Computed values

## Pb2HgZnSe4 (space group Pm)
HSE06 results
enthalpy of formation: -0.5 eV/atom

## Pd3Fe7 (space group C2/m)
HSE06 results
remark: doubtful: it includes the strain energy of another functional's geometry
enthalpy of formation: -0.1 eV/atom

## In2SnAs (space group P63/mmc)
PBEsol results
enthalpy of formation: 0.0 eV/atom

## NbSn2S6 (space group C2/m)
HSE06+D3(BJ) results
enthalpy of formation: -0.7 eV/atom

## Hf4ZrCo5 (space group P4/mmm)
PET-OMat-S (machine-learned potential) results
enthalpy of formation: -0.4 eV/atom

## CsScMnCl6 (space group P312)
HSE06 results
enthalpy of formation: -2.1 eV/atom

## Ti2CrN (space group R3m)
r²SCAN results
enthalpy of formation: -0.9 eV/atom

## Al4Te2SeS (space group R3m)
rVV10 results
enthalpy of formation: -0.6 eV/atom

## RbInBiH (space group R3m)
r²SCAN results
enthalpy of formation: -0.3 eV/atom

## Pt7Pd (space group Fm-3m)
TM results
enthalpy of formation: 0.0 eV/atom

## MgMnFe2N (space group P4/mmm)
RPA@PBEsol results
remark: doubtful: it includes the strain energy of another functional's geometry
enthalpy of formation: 0.0 eV/atom

## VPt2Al4 (space group R-3m)
optB88-vdW results
remark: not the ground state; doubtful: it includes the strain energy of another functional's geometry
enthalpy of formation: -0.8 eV/atom

## BeMgHgSe3 (space group Cm)
HSE06 results
enthalpy of formation: -0.8 eV/atom

## CH7Ga3O (space group P-1)
LDA results
remark: doubtful: it includes the strain energy of another functional's geometry
enthalpy of formation: 0.1 eV/atom

## Ag2CoSiTe4 (space group I-4)
PET-OMat-S (machine-learned potential) results
remark: not the ground state
enthalpy of formation: 0.0 eV/atom

## Ti2CoMg (space group F-43m)
PBEsol results
enthalpy of formation: 0.1 eV/atom